[HSE06 ΔSCF on r2SCAN geometries] indium gallium oxide (amorphous, 1 In per 2 Ga), In atom (with a share of the trapped electrons; neighbours O at 2.06, 2.13, 2.15 and 2.45 Å; nearest metal Ga at 2.82 Å; 1.82 Å from the defect) at an O vacancy (charge 0; the missing O was bonded to 2 In and 2 Ga; nearest metals Ga at 1.5 Å, In at 1.8 Å, In at 2.2 Å, Ga at 2.5 Å and Ga at 3.7 Å) (remark: not checked against measurements; a learned potential made the glass): In 3d chemical shift in binding energy, referenced to the average of all In sites in the defect-free film = -0.05 eV
[HSE06 ΔSCF on r2SCAN geometries] indium zinc oxide (amorphous, 1 In per 3 Zn), In atom (with a share of the trapped electrons; neighbours O at 2.16, 2.23, 2.25, 2.37 and 2.56 Å; nearest metal Zn at 2.91 Å; 3.02 Å from the defect) at interstitial H (charge -1; as a hydroxyl; nearest metals In at 2.4 Å, In at 2.5 Å, Zn at 2.6 Å, Zn at 2.8 Å and In at 3.0 Å) (remark: not checked against measurements; a learned potential made the glass; it may ionize in a larger cell; metals trap two of the electrons, and in HSE06 such forms are almost never as stable as charge +1; without the cell's charged background, about 0.2 eV higher per unit of positive charge): In 3d chemical shift in binding energy, referenced to the average of all In sites in the defect-free film = -0.62 eV
[LAK ΔSCF on r2SCAN geometries] amorphous In-Ga oxide (In:Ga = 1:1), In atom (with a share of the trapped electrons; neighbours O at 2.13, 2.19 and 2.28 Å; nearest metal Ga at 3.42 Å; 2.4 Å from the defect) at interstitial H (charge -1; as a hydroxyl; nearest metals In at 2.4 Å, Ga at 2.4 Å, Ga at 2.5 Å, Ga at 2.8 Å and Ga at 3.1 Å) (remark: not checked against measurements; a learned potential made the glass; it may ionize in a larger cell; metals trap two of the electrons, and in HSE06 such forms are almost never as stable as charge +1; without the cell's charged background, about 0.2 eV higher per unit of positive charge): In 3d chemical shift in binding energy, referenced to the average of all In sites in the defect-free film = -0.98 eV
[LAK ΔSCF on r2SCAN geometries] indium zinc oxide (amorphous, 2 In per 1 Zn), In atom (with a share of the trapped electrons; neighbours O at 2.14, 2.16 and 2.16 Å; H at 2.01 Å; nearest metal Zn at 2.76 Å; 1.71 Å from the defect) at an O vacancy holding one H (charge -1; as H on metal; the missing O was bonded to 4 In; nearest metals In at 1.7 Å, In at 2.4 Å, In at 2.5 Å, In at 2.5 Å and Zn at 2.8 Å) (remark: not checked against measurements; a learned potential made the glass; it may ionize in a larger cell; metals trap two of the electrons, and in HSE06 such forms are almost never as stable as charge +1; includes a lasting rearrangement of the glass; without the cell's charged background, about 0.2 eV higher per unit of positive charge): In 3d chemical shift in binding energy, referenced to the average of all In sites in the defect-free film = -0.41 eV
[HSE06 ΔSCF on r2SCAN geometries] indium gallium oxide (amorphous, 1 In per 5 Ga), In atom (neighbours O at 2.02, 2.08, 2.18 and 2.49 Å; H at 1.78 Å; nearest metal In at 3.12 Å; 1.78 Å from the defect) at interstitial H (charge -1; as H on metal; nearest metals In at 1.8 Å, In at 2.0 Å, Ga at 2.8 Å, Ga at 2.8 Å and In at 3.2 Å) (remark: not checked against measurements; a learned potential made the glass; usually not the lowest form at this charge; includes a lasting rearrangement of the glass; without the cell's charged background, about 0.2 eV higher per unit of positive charge): In 3d chemical shift in binding energy, referenced to the average of all In sites in the defect-free film = 0.04 eV
[HSE06 ΔSCF] a-SiO2/a-InGaZnO4 stack, In atom (bonded to 5 O at 2.00 to 2.47 Å and 1 S at 2.60 Å; bonded to the added S; 0.3 Å into the amorphous SiO2 from the interface) at an O vacancy with added S (charge 0; 0.7 Å into the amorphous InGaZnO4 from the interface) in a stack (remark: atoms' shifts narrowly missed their lab check; one small model of the interface): In 3d core-level shift relative to the same atom in the defect-free structure = -0.05 eV
[PBEsol ΔSCF on HSE06 geometries] amorphous HfO2 on amorphous InGaZnO4, In atom (bonded to 4 O at 2.16 to 2.34 Å and 1 Ga at 2.77 Å; 1.9 Å from the defect's centre; 6.3 Å into the amorphous InGaZnO4 from the other interface) at an O vacancy (charge 0; 6.3 Å into the amorphous InGaZnO4 from the interface) in a stack (remark: atoms' shifts narrowly missed their lab check; one small model of the interface; includes a wider rearrangement of the stack): In 3d core-level shift relative to the same atom in the defect-free structure = -0.05 eV, ΔE_B^initial(In 3d) vs. the same atom without the defect = 0.29 eV, final-state term of ΔE_B(In 3d) relative to the same atom in the defect-free model = -0.34 eV
[r2SCAN ΔSCF] a-InGaZnO (In:Ga:Zn = 5:1:3), In atom (with a share of the trapped electrons; neighbours O at 2.16, 2.17 and 2.57 Å; H at 1.74 Å; nearest metal In at 2.76 Å; 1.53 Å from the defect) at an O vacancy with one H 2.4 Å away (charge -1; as H on metal; the missing O was bonded to 2 In, 1 Ga and 1 Zn; the metals nearest to the vacant site are In at 1.5 Å, In at 1.8 Å, Zn at 2.6 Å, Ga at 2.9 Å and Zn at 3.7 Å) (remark: not checked against measurements; a learned potential made the glass; it may ionize in a larger cell; metals trap two of the electrons, and in HSE06 such forms are almost never as stable as charge +1; without the cell's charged background, about 0.2 eV higher per unit of positive charge): In 3d chemical shift in binding energy, referenced to the average of all In sites in the defect-free film = -0.58 eV
[HSE06 ΔSCF on r2SCAN geometries] amorphous InGaZnO4 of low density (5.24 g/cm³), In atom (neighbours O at 2.09, 2.10, 2.11, 2.24 and 2.42 Å; nearest metal Ga at 3.05 Å; 3.4 Å from the defect) at interstitial H (charge +1; as a hydroxyl; nearest metals Zn at 2.4 Å, Zn at 2.4 Å, Zn at 2.7 Å, In at 2.8 Å and Ga at 2.9 Å) (remark: not checked against measurements; a learned potential made the glass; includes a lasting rearrangement of the glass; without the cell's charged background, about 0.2 eV higher per unit of positive charge): In 3d chemical shift in binding energy, referenced to the average of all In sites in the defect-free film = 0.37 eV
[PBEsol ΔSCF on r2SCAN geometries] zinc blende InP in F-43m, Au_In center, charge -2, atom: In with 4 P at 2.52 to 2.58 Å, 4.1 Å from the defect (remark: such values missed their lab check, which had only other elements; one k-point can split like atoms by about 0.3 eV): E_B(In 3d) − E_B(In 3d, perfect crystal) = -0.57 eV
[HSE06 ΔSCF on r2SCAN geometries] a-InGaZnO (In:Ga:Zn = 4:1:1), In atom (with a share of the trapped electrons; neighbours O at 2.20, 2.21, 2.23 and 2.34 Å; nearest metal Ga at 2.82 Å; 4.95 Å from the defect) at an O vacancy holding one H (charge -1; as H on metal; the missing O was bonded to 2 In, 1 Ga and 1 Zn; nearest metals Zn at 2.0 Å, In at 2.2 Å, In at 2.3 Å, Ga at 2.5 Å and Ga at 3.3 Å) (remark: not checked against measurements; a learned potential made the glass; it may ionize in a larger cell; metals trap two of the electrons, and in HSE06 such forms are almost never as stable as charge +1; without the cell's charged background, about 0.2 eV higher per unit of positive charge): In 3d chemical shift in binding energy, referenced to the average of all In sites in the defect-free film = -0.33 eV
[HSE06 ΔSCF on r2SCAN geometries] a-InGaZnO (In:Ga:Zn = 3:2:1), In atom (with a share of the trapped electrons; neighbours O at 2.13, 2.19 and 2.25 Å; nearest metal In at 2.90 Å; 4.35 Å from the defect) at interstitial H (charge -1; as a hydroxyl; nearest metals In at 2.6 Å, Zn at 2.6 Å, In at 2.7 Å, Ga at 2.8 Å and Ga at 3.0 Å) (remark: not checked against measurements; a learned potential made the glass; it may ionize in a larger cell; metals trap two of the electrons, and in HSE06 such forms are almost never as stable as charge +1; without the cell's charged background, about 0.2 eV higher per unit of positive charge): In 3d chemical shift in binding energy, referenced to the average of all In sites in the defect-free film = -0.49 eV
[HSE06 ΔSCF on r2SCAN geometries] indium gallium oxide (amorphous, 3 In per 1 Ga), In atom (with a share of the trapped electrons; neighbours O at 2.06, 2.13, 2.23 and 2.27 Å; nearest metal In at 2.71 Å; 2.03 Å from the defect) at an O vacancy with one H 3.7 Å away (charge -1; as H on metal; the missing O was bonded to 2 In and 1 Ga; the metals nearest to the vacant site are In at 2.0 Å, In at 2.0 Å, In at 3.4 Å, In at 3.4 Å and In at 3.5 Å) (remark: not checked against measurements; a learned potential made the glass; metals trap two of the electrons, and in HSE06 such forms are almost never as stable as charge +1; without the cell's charged background, about 0.2 eV higher per unit of positive charge): In 3d chemical shift in binding energy, referenced to the average of all In sites in the defect-free film = -0.27 eV
[r2SCAN ΔSCF] a-InGaZnO (In:Ga:Zn = 1:1:2), random atom, no defects (remark: not checked against measurements; a learned potential made the glass): mean In 3d core-level binding-energy shift over 16 sites (relative to the In mean in the defect-free film) = -0.12 eV, shift in In 3d core-electron binding energy (ΔCEBE) from the In average of the film without defects, minimum of 16 sites = -0.61 eV, highest In 3d core-level shift among 16 sites, relative to the mean In 3d binding energy of the defect-free film = 0.26 eV, 1σ width of the In 3d core-level shift (CLS) distribution for 16 sites = 0.24 eV, average In 3d binding energy shift of the 5 In atoms coordinated by 5 O, with respect to the In average in the defect-free film = 0.05 eV, average In 3d binding energy shift of the 11 In atoms coordinated by 6 O, with respect to the In average in the defect-free film = -0.20 eV
[r2SCAN ΔSCF] a-InGaZnO (In:Ga:Zn = 3:1:2), metal with a share of the trapped electrons at an O vacancy holding one H (charge -1; with two electrons trapped on metals) (remark: not checked against measurements; a learned potential made the glass; without the cell's charged background, about 0.2 eV higher per unit of positive charge; most sites may ionize in a larger cell; some sites aren't minima in HSE06; some sites include a lasting rearrangement of the glass; most sites are probably less stable than at charge +1): average In 3d binding energy shift of the 7 In atoms coordinated by 5 O, with respect to the In average in the defect-free film = -0.34 eV
[r2SCAN ΔSCF] amorphous In-Zn oxide (In:Zn = 5:1), In atom (with a share of the trapped electrons; neighbours O at 2.08, 2.08 and 2.15 Å; nearest metal In at 2.97 Å; 2.36 Å from the defect) at an O vacancy holding one H (charge -1; as H on metal; the missing O was bonded to 4 In; nearest metals In at 1.7 Å, In at 2.4 Å, In at 2.4 Å, In at 2.8 Å and Zn at 3.4 Å) (remark: not checked against measurements; a learned potential made the glass; metals trap two of the electrons, and in HSE06 such forms are almost never as stable as charge +1; without the cell's charged background, about 0.2 eV higher per unit of positive charge): In 3d chemical shift in binding energy, referenced to the average of all In sites in the defect-free film = -0.28 eV